Computed values

[hybrid DFT (HSE06)] ordered NaSn0.5Ge0.5Cl3 (space group R3): computed minimum vertical gap between the valence and conduction bands = 4.44 eV, bandgap calculated with spin–orbit coupling (SOC) = 4.29 eV, computed minimum vertical band gap in the presence of SOC = 4.29 eV
[hybrid DFT (HSE06)] SrSn2Br6·5H2O (space group C2/c): computed minimum vertical gap between the valence and conduction bands = 4.07 eV, bandgap calculated with spin–orbit coupling (SOC) = 3.97 eV, computed minimum vertical band gap in the presence of SOC = 3.99 eV
[hybrid DFT (HSE06)] antifluorite distrontium silicide: computed minimum vertical gap between the valence and conduction bands = 0.77 eV, bandgap calculated with spin–orbit coupling (SOC) = 0.74 eV
[hybrid DFT (HSE06)] Tl2CoCl4 (space group P2_1/m): computed minimum vertical gap between the valence and conduction bands = 4.07 eV, bandgap calculated with spin–orbit coupling (SOC) = 3.99 eV
[hybrid DFT (HSE06)] LiSrGdS3 (space group C2/m): computed minimum vertical gap between the valence and conduction bands = 2.74 eV
[DFT (r2SCAN)] Pb4P6N12S (space group I-43m): computed minimum vertical gap between the valence and conduction bands = 2.71 eV, bandgap calculated with spin–orbit coupling (SOC) = 2.40 eV
[GW (G0W0 from r²SCAN)] elpasolite Na2LiAlH6: computed minimum vertical gap between the valence and conduction bands = 5.52 eV, spectral weight of the quasiparticle peak at the VBM = 0.80, Z_CBM = 0.82
[hybrid DFT (HSE06)] K2CeScS4 (space group P2/m): computed minimum vertical gap between the valence and conduction bands = 2.52 eV
[hybrid DFT (HSE06)] RbLaSiS4 (space group Pnma): computed minimum vertical gap between the valence and conduction bands = 3.74 eV, bandgap calculated with spin–orbit coupling (SOC) = 3.68 eV
[hybrid DFT (HSE06)] BaSr3Zr4Se12 (space group Pm): computed minimum vertical gap between the valence and conduction bands = 0.81 eV, bandgap calculated with spin–orbit coupling (SOC) = 0.77 eV
[hybrid DFT (HSE06)] Ba2NiN2 (space group I4/mmm): computed minimum vertical gap between the valence and conduction bands = 1.91 eV
[r²SCAN+U+rVV10] C5H12MnN2O9 (space group P-1): computed minimum vertical gap between the valence and conduction bands = 2.58 eV
[hybrid DFT (HSE06)] Rb2SmTmO4 (space group P2/m) (remark: 4f levels left out): computed minimum vertical gap between the valence and conduction bands = 4.95 eV
[hybrid DFT (HSE06)] Pd2GeO6 (space group C2/m): computed minimum vertical gap between the valence and conduction bands = 3.20 eV, bandgap calculated with spin–orbit coupling (SOC) = 2.85 eV
[hybrid DFT (HSE06)] C11H12CuMoN2O9P2 (space group P-1): computed minimum vertical gap between the valence and conduction bands = 3.72 eV
[r²SCAN+rVV10] Tl5ScS4 (space group C2/m): computed minimum vertical gap between the valence and conduction bands = 1.69 eV, bandgap calculated with spin–orbit coupling (SOC) = 0.45 eV